DFT results

When TiBiFeRuO6 in R3 is calculated with WC, the magnetic moment per atom is 0.5 μB/atom.

We ran PET-OMat-S (machine-learned potential) on the (001) surface of FeB-type TiSi in Pnma (7.5 Å film) and found that its surface energy σ is 2.3 J m-2.